First-principles data

TiMoC2 [R-3m], Nb substituting for Mo, 1 in 7
functional: WC
remark: doubtful: it includes the strain energy of another functional's geometry
substitution energy E<sub>sub</sub>: -1.09 eV

Fe<sub>3</sub>Ir [Fm-3m, cubic], Al-for-Fe substitution (Al<sub>Fe</sub>) (next to 8 Fe), 1 in 24
functional: PET-OMat-S (machine-learned potential)
substitution energy E<sub>sub</sub>: -0.60 eV

InAlN<sub>2</sub> [R3m, rhombohedral], C-for-N substitution (C<sub>N</sub>) (next to 1 Al and 3 In), 1 in 16
functional: SG4
substitution energy E<sub>sub</sub>: 3.52 eV

Mg<sub>6</sub>Pd<sub>2</sub>Zn [P-3m1, trigonal], Ag-for-Mg substitution (Ag<sub>Mg</sub>) (next to 3 Mg, 3 Pd and 1 Zn), 1 in 24
functional: r2SCAN+SOC
remark: doubtful: it includes the strain energy of another functional's geometry
substitution energy E<sub>sub</sub>: -0.03 eV

SrH<sub>4</sub>O<sub>2</sub>Cl<sub>2</sub> [C2/c, monoclinic], S-for-Cl substitution (S<sub>Cl</sub>), 1 in 8
functional: DFT (LDA)
remark: doubtful: it includes the strain energy of another functional's geometry
substitution energy E<sub>sub</sub>: 3.36 eV

Co<sub>2</sub>FeAl [Fm-3m, cubic], Ti-for-Al substitution (Ti<sub>Al</sub>), 1 in 8
functional: DFT (LDA)
substitution energy E<sub>sub</sub>: 0.46 eV

ordered WS0.5Se0.5Te [P3m1], P atom occupying a S lattice site (P_S), 1 in 4
functional: DFT (LDA)
remark: doubtful: it includes the strain energy of another functional's geometry
substitution energy E<sub>sub</sub>: 1.39 eV

Ni<sub>2</sub>SiO<sub>4</sub> (nickel orthosilicate) [Fd-3m, cubic], Li-for-Si substitution (Li<sub>Si</sub>), 1 in 4
functional: hybrid DFT (HSE06)
substitution energy E<sub>sub</sub>: 7.68 eV